Calculated properties

| compound | symmetry | system | method | remark | result |
|---|---|---|---|---|---|
| the reaction CH3OH* → CH2OH* + H* on Ru(0001) precovered with 1.3 (EtCp) per nm² | - | 1.59 nm² cell | harmonic transition-state theory on RPBE//rev-vdW-DF2 | - | log10 of the forward rate constant in s⁻¹ (200 °C) 2.2; log10 of the forward rate constant in s⁻¹ (300 °C) 3.9; log10 of the forward rate constant in s⁻¹ (400 °C) 5.1; log10 of the backward rate constant in s⁻¹ (300 °C, per site at unit coverages) 7.7 |
| Au self-diffusion along the Σ9 (221)[1-10] symmetric tilt grain boundary in fcc Au | - | - | PBEsol | the same calculation in r2SCAN missed its lab check | formation energy of the Au vacancy 0.55 eV; formation energy of the Au self-interstitial 0.91 eV |
| Au₂Be | I4/mmm | no grain boundaries, completely diffuse surface scattering, orientation average | RPBE + a Boltzmann size-effect model | not checked against measurements; its bulk resistivity comes from a calculation that missed its lab check | thin-film resistivity at 295 K (5 nm thick) 17.7 μΩ cm; thin-film resistivity at 295 K (10 nm thick) 13.4 μΩ cm; thin-film resistivity at 295 K (20 nm thick) 11.2 μΩ cm; thin-film resistivity at 295 K (50 nm thick) 9.90 μΩ cm |
| periclase (magnesium oxide) | - | Zr_Mg | HSE06 | less sure for a partly filled d or f shell; the host's gap may be too narrow | transition level above valence band (+2/+1) 4.89 eV; transition level below conduction band (+2/+1) 1.65 eV; transition level above valence band (+1/0) 5.86 eV; transition level below conduction band (+1/0) 0.68 eV |
| gas-phase reaction WHBr5 → WBr4 + HBr | - | - | PBE0-D3(BJ) | not checked against measurements | reaction enthalpy at 298 K -12.4 kJ/mol; reaction entropy at 298 K and 1 bar 137 J/(mol K) |
| second transition state in the aqueous oxidation of the Ge-Si bond of Ge(SiH3)2F-SiH3 (a cluster model of SiGe) by peracetic acid | - | 3 further explicit waters, etchant at 1 mol/L, multistep oxidation; at this point: Ge-O forms, Ge-Si breaks, O-O breaks and H transfer | B3LYP-D4/C-PCM | - | Ge-Si distance (bond to the leaving group) 2.468 Å; magnitude of the imaginary frequency 409 cm-1; Ge-O distance (forming bond) 2.727 Å; angle between the forming bond and the bond to the leaving group 40 degrees |
| a-HfO₂ slab with 6.7 surface OH per nm² | - | reaction O-H* + HfCp2Me2 → O-Hf(C5H5)2Me* + CH4 (HfCp2Me2 = bis(cyclopentadienyl)dimethylhafnium) at a full inhibitor layer of acetic acid (bound by AcOH + OH* → C2H3O2* + H2O; 6.7 per nm²), less one molecule per cell,, 1.19 nm² periodic slab, gas held at 10 Pa | transition-state theory on optB88-vdW//r²SCAN+rVV10 | not checked against measurements; a surface atom is drawn up, over an unknown barrier; an unconfirmed saddle; one patch of a glass that a learned potential made; with estimated vibrations | log10 of the net rate per site in s⁻¹, ignoring competing reactions (150 °C) -7.8; log10 of the net rate per site in s⁻¹, ignoring competing reactions (250 °C) -6.8; log10 of the net rate per site in s⁻¹, ignoring competing reactions (350 °C) -6.0 |
| C | Fd-3m | B on C's site next to a vacancy of C, charge -1, spin 1, about C3v symmetry, nucleus: C with 4 C at 1.51 to 1.56 Å, 1.51 Å from the atom with the most spin, mean of 3 alike | r²SCAN on HSE06 geometries | in a test radical the isotropic part was over 25% off the all-electron value | isotropic ¹³C hyperfine coupling a -9.51 MHz; axial ¹³C hyperfine coupling b (A∥ = a + 2b) 0.69 MHz |